hexagonal LaRhP [P6₃/mmc]
functional: PBEsol+DMFT
highest long-lived on-site d-electron moment in the paramagnetic (PM) phase: 0.081 μ_B
largest instantaneous d-shell magnetic moment: 1.181 μ_B
quasiparticle mass renormalisation: 1.076

GaAlPAs [P3m1], neutral Al-on-P antisite, 36-atom cell, from the pure elements
functional: SevenNet-l3i5 (machine-learned potential)
energy of formation: 3.02 eV

trigonal Cs₂SnCl₆ (cesium hexachlorostannate(IV)) [P-3m1]
functional: r2SCAN+SOC
remark: doubtful
hole effective mass (harmonic mean over directions): 3.189 m_0

hexagonal Zr₃Ti₃GaSb₂ [P-62m]
functional: DFT (r2SCAN)
density of states within about 0.4 eV of the Fermi energy: 0.506 states/eV per atom

Mn₂Fe₃Co₂, (110)-oriented slab, about 11 Å thick (on the ordered crystal's own axes), with Ni for the outermost Co
functional: EV93
net spin moment: 1.94 μB per atom

hexagonal TaW₄MoN₆ [P-6m2], neutral C interstitial defect (Cᵢ), 48-atom cell
functional: DFT-PBEsol
density of states within about 0.4 eV of the Fermi energy: 0.407 states/eV per atom

monoclinic InSeO₃F(100) [P2₁/m], 8.4 Å film
functional: HSE03
remark: doubtful: it includes the strain energy of another functional's geometry
surface energy γ: 0.41 J/m2

trigonal Ni₂CuIn₂ [P-3m1]
functional: SOGGA11
density of states within about 0.4 eV of the Fermi energy: 0.621 states/eV per atom

orthorhombic CaPtAs(110) [Pmc2₁], 7.8 Å film
functional: DFT (r2SCAN)
E_vac − E_VBM: 3.55 eV

Sn3S3Se2Te [P1], Sb substituting for Te, 1 in 4
functional: rVV10
density of states within about 0.4 eV of the Fermi energy: 0.252 states/eV per atom

hexagonal MgCu₂ [P6₃/mmc], neutral Mg-site vacancy (V_Mg), 36-atom cell
functional: DFT-PBEsol
density of states within about 0.4 eV of the Fermi energy: 0.380 states/eV per atom

tetragonal Ti₂RhPtAg₂Al₂ [P-4m2]
functional: HISS+SOC
density of states within about 0.4 eV of the Fermi energy: 0.428 states/eV per atom

Au3InSnBi [R3], neutral H interstitial, 24-atom cell
functional: hybrid DFT (HSE06)
density of states within about 0.4 eV of the Fermi energy: 0.346 states/eV per atom

cubic Cs₂NpBr₆(111) [Fm-3m], 6.3 Å film
functional: hybrid DFT (HSE06)
E_vac − E_VBM: 7.13 eV

Ga4As3Sb [Pmm2], Sn substituting for As (site 1 of 2), 1 in 12
functional: DFT (r2SCAN)
remark: doubtful
substitution energy: 1.43 eV

ScPdAu4 [C2/m], (010) surface, 8.6 Å film
functional: DFT-PBEsol
work function Φ: 4.98 eV